transition-state theory on optB88-vdW//r²SCAN+rVV10 gives the reaction CoCp(CO)2 → C7H4CoO2* + H* (by C-H scission; CoCp(CO)2 = dicarbonyl(cyclopentadienyl)cobalt) on bare Ru(0001) (1.01 nm² cell, gas at 10 Pa) (remark: r2SCAN+rVV10 missed its lab check on sticking probabilities; a lower path may exist; assumes that the H is carried off; with estimated vibrations) a log₁₀ of the net reaction rate per surface site (s⁻¹) at 150 °C, side reactions ignored of 4.2, a log₁₀ of the net reaction rate per surface site (s⁻¹) at 250 °C, side reactions ignored of 4.2, a log₁₀ of the net reaction rate per surface site (s⁻¹) at 350 °C, side reactions ignored of 4.2 and a log₁₀ of the net reaction rate per surface site (s⁻¹) at 450 °C, side reactions ignored of 4.2.

transition-state theory on rev-vdW-DF2//r²SCAN+rVV10 gives the reaction N-H* + HfCl4 → N-HfCl3* + HCl at a full inhibitor layer of benzoic acid (bound by PhCOOH + NH2* → C7H5O2* + NH3; 4.3 per nm²) on amorphous Si3N4, surface groups: 4.3 NH2/nm² + 4.3 NH/nm² (1.16 nm² cell, gas at 10 Pa) (remark: not checked against measurements; from a constrained structure, not a true saddle; its edge-sharing tetrahedra may be unusually reactive; one patch of a glass that a learned potential made; the final products' energy is unknown; the slab has a lower form; with estimated vibrations) a log₁₀ of the net reaction rate per surface site (s⁻¹) at 150 °C, side reactions ignored of -37.2, a log₁₀ of the net reaction rate per surface site (s⁻¹) at 250 °C, side reactions ignored of -30.5 and a log₁₀ of the net reaction rate per surface site (s⁻¹) at 350 °C, side reactions ignored of -25.9.

transition-state theory on optB88-vdW//r²SCAN+rVV10 predicts that the reaction O-H* + HfCp2Me2 → O-Hf(C5H5)Me2* + CpH (HfCp2Me2 = bis(cyclopentadienyl)dimethylhafnium) on amorphous TiO2 with 4.1 OH/nm² (1.46 nm² cell, gas at 10 Pa) (remark: r2SCAN+rVV10 missed its lab check on sticking probabilities; one patch of a glass that a learned potential made; with estimated vibrations) has a log₁₀ of the net reaction rate per surface site (s⁻¹) at 150 °C, side reactions ignored of -0.8, a log₁₀ of the net reaction rate per surface site (s⁻¹) at 250 °C, side reactions ignored of -1.0, a log₁₀ of the net reaction rate per surface site (s⁻¹) at 350 °C, side reactions ignored of -1.2 and a log₁₀ of the net reaction rate per surface site (s⁻¹) at 450 °C, side reactions ignored of -1.4.

transition-state theory on optB88-vdW//r²SCAN+rVV10 predicts that the reaction Ru(tmm)(CO)3 → Ru(tmm)(CO)2* + CO (Ru(tmm)(CO)3 = tricarbonyl(trimethylenemethane)ruthenium) at a full inhibitor layer of trimethoxy(phenyl)silane (bound by SiPh(OMe)3 + H* → SiC8H11O2* + CH4O; 2.1 per nm²), less one molecule per cell, on amorphous SiO2 with 4.1 OH/nm² (1.45 nm² cell, gas at 10 Pa) (remark: not checked against measurements; an unconfirmed saddle; one patch of a glass that a learned potential made; the reference layer relaxed to a lower form; the slab has a lower form; with estimated vibrations) has a log₁₀ of the net reaction rate per surface site (s⁻¹) at 150 °C, side reactions ignored of -10.7, a log₁₀ of the net reaction rate per surface site (s⁻¹) at 250 °C, side reactions ignored of -9.0 and a log₁₀ of the net reaction rate per surface site (s⁻¹) at 350 °C, side reactions ignored of -7.8.

transition-state theory on ωB97M-V//r²SCAN+rVV10 gives the reaction OH* + nPrCOOH → C4H7O2* + H2O (nPrCOOH = butanoic acid) on amorphous HfO2 with 6.7 OH/nm² (1.19 nm² cell, gas at 10 Pa) (remark: r2SCAN+rVV10 missed its lab check on sticking probabilities; an upper limit; no saddle was found; one patch of a glass that a learned potential made; other bonds change too; with estimated vibrations) a log₁₀ of the net reaction rate per surface site (s⁻¹) at 150 °C, side reactions ignored of 4.4, a log₁₀ of the net reaction rate per surface site (s⁻¹) at 250 °C, side reactions ignored of 4.4, a log₁₀ of the net reaction rate per surface site (s⁻¹) at 350 °C, side reactions ignored of 4.4 and a log₁₀ of the net reaction rate per surface site (s⁻¹) at 450 °C, side reactions ignored of 4.3.

transition-state theory on rev-vdW-DF2//r²SCAN+rVV10 gives the reaction RuCpEt(CO)2 → C9H9O2Ru* + H* (by C-H scission; RuCpEt(CO)2 = dicarbonyl(cyclopentadienyl)(ethyl)ruthenium) on Mo(110) (clean surface) (1.12 nm² cell, gas at 10 Pa) (remark: this method missed its lab check on sticking probabilities; with estimated vibrations) a log₁₀ of the net reaction rate per surface site (s⁻¹) at 150 °C, side reactions ignored of 4.2, a log₁₀ of the net reaction rate per surface site (s⁻¹) at 250 °C, side reactions ignored of 4.2, a log₁₀ of the net reaction rate per surface site (s⁻¹) at 350 °C, side reactions ignored of 4.1 and a log₁₀ of the net reaction rate per surface site (s⁻¹) at 450 °C, side reactions ignored of 4.1.

transition-state theory on HSE06-D3(BJ)//r²SCAN+rVV10 predicts that the reaction O-H* + Ru(EtCp)(NC4H4) → O-Ru(NC4H4)* + EtCpH (Ru(EtCp)(NC4H4) = (ethylcyclopentadienyl)(pyrrolyl)ruthenium) on hydroxylated monoclinic ZrO2(-111), with 4.5 bridging OH per nm² (1.33 nm² cell, gas at 10 Pa) (remark: r2SCAN+rVV10 missed its lab check on sticking probabilities; a higher saddle may lie on the way; an upper limit; with estimated vibrations) has a log₁₀ of the net reaction rate per surface site (s⁻¹) at 150 °C, side reactions ignored of -15.9, a log₁₀ of the net reaction rate per surface site (s⁻¹) at 250 °C, side reactions ignored of -9.6, a log₁₀ of the net reaction rate per surface site (s⁻¹) at 350 °C, side reactions ignored of -5.9 and a log₁₀ of the net reaction rate per surface site (s⁻¹) at 450 °C, side reactions ignored of -4.7.

transition-state theory on optB88-vdW//r²SCAN+rVV10 gives the reaction [S]* + HfCl4 → Cl* + [S]HfCl3* at a full inhibitor layer of butanethiol (bound by BuSH → C4H9* + S* + ½ H2; 2.7 per nm²) on W(110) (clean surface) (1.48 nm² cell, gas at 10 Pa) (remark: not checked against measurements; an unconfirmed saddle; the product can fall back, so it assumes a further step that takes 1 s; the top may be a constrained point on the way into the layer; with estimated vibrations) a log₁₀ of the net reaction rate per surface site (s⁻¹) at 150 °C, side reactions ignored of -6.5, a log₁₀ of the net reaction rate per surface site (s⁻¹) at 250 °C, side reactions ignored of -7.9 and a log₁₀ of the net reaction rate per surface site (s⁻¹) at 350 °C, side reactions ignored of -8.9.